DFT results

H₆LiNa₂Rh (110) surface in Fm3̄m, slab thickness = 7.6 Å / MACE-MPA-0 (machine-learned potential) / surface formation energy 0.5 J/m^2
Al₄Pd₅Ta (101) surface in P4/mmm, slab thickness = 8.7 Å / HSE12s (remark: doubtful: it includes the strain energy of another functional's geometry) / surface formation energy 1.9 J/m^2
α-AuTi (100) surface, slab thickness = 8.3 Å / DFT (r2SCAN) / surface formation energy 2.0 J/m^2
Al₂Fe₈Si (001) surface in C2/m, slab thickness = 15.8 Å / N12 (remark: doubtful: it includes the strain energy of another functional's geometry) / surface formation energy 3.0 J/m^2